Calculated properties

crystal; space group; case; method; remark; highest-frequency Γ mode without LO–TO splitting [cm⁻¹]
TiAl; P-6m2; +3% biaxial strain in the (0001) plane, other dimensions held; MEAM (force field); without LO-TO splitting; 414
ordered In0.5Ga0.5Se; R3m; under biaxial strain of -1% in the (0001) plane; PET-MAD-S 1.6+D3(BJ) (machine-learned potential); without LO-TO splitting; 272
GaLaBaO4; I4mm; uniaxial [001] strain of +1.5%; DFT (PBE); without LO-TO splitting; 559
SnNb2Ba3O9; Cmmm; -; SevenNet-l3i5 (machine-learned potential); without LO-TO splitting; 572
B2PN; -; atomically thin sheet; WC; without LO-TO splitting; 1246
Cu3PAs; P-6m2; -; PET-OMAD-S (machine-learned potential); without LO-TO splitting; 426
Al3Ga2InP6; Pm; -; DFT (PBEsol); without LO-TO splitting; 440
ordered In0.75Ga0.25P0.25Sb0.5As0.25; Pmm2; uniaxial [001] strain of -3%; DFT (PBEsol); without LO-TO splitting; 301